* rhombohedral BiGeTe3 [R-3, no. 148], temperature: 900, bands: hse06, doping: 20: Boltzmann transport at a constant relaxation time (r2SCAN's bands fitted to HSE06's, with spin-orbit coupling) Seebeck coefficient at 900 K and a hole concentration of 10²⁰ cm⁻³ in the constant relaxation time approximation 213 uV/K, p-type conductivity mass at 900 K and a doping level of 10²⁰ cm⁻³ 0.49 m₀, p-type Fermi surface complexity factor Nv*K* at 10²⁰ cm⁻³ and 900 K 2.1, maximum p-type power factor at 900 K (τ = 10 fs) 31.8 μW/(cm K²), maximum p-type power factor along the best axis at 900 K (τ = 10 fs) 36.5 μW/(cm K²), p-type power factor anisotropy at 900 K (best-axis peak over worst-axis value at the same doping) 1.6
* triclinic Mg4Ti3O10 [P-1, no. 2]: a fit to the RPA's screening (on r2SCAN's bands) inverse screening length 1.40 Å⁻¹